Within r²SCAN, Ir2SiO6 (P-42_1m) is found to have a volume of 9.7 Å³ per atom.
Ta2SiO7 (Cccm) was studied in r2SCAN+rVV10, where its formation energy equals -3.01 eV per atom.
CuCrTiO4 (P63) was studied in r2SCAN+U, where its volume equals 10.8 Å³ per atom.
Within r²SCAN, Sr2ZnSiS5 (Pbca) is found to have a magnetic moment of 0.00 μB per atom.